Computed values

Compound  Space group  Method  Result
LiAgTa2Te6  C2/m  PBEsol  mean bond length at the Ta site for 8-fold coordination 2.891 Å
Ta$_2$Pt$_2$SSe$_7$  Pm, no. 6  PBE+D3(BJ)  mean bond length at the Ta site for 8-fold coordination 2.695 Å
Nb$_4$W$_2$Ta$_3$Mo  Amm2, no. 38  r2SCAN  mean bond length at the Ta site for 8-fold coordination 2.830 Å
LiAgTaNbTe6  Cm  PBEsol  mean bond length at the Ta site for 8-fold coordination 2.887 Å; mean bond length at the Nb site for 8-fold coordination 2.895 Å
Nb$_4$W$_2$TaMo$_3$  Amm2, no. 38  r2SCAN  mean bond length at the Ta site for 8-fold coordination 2.803 Å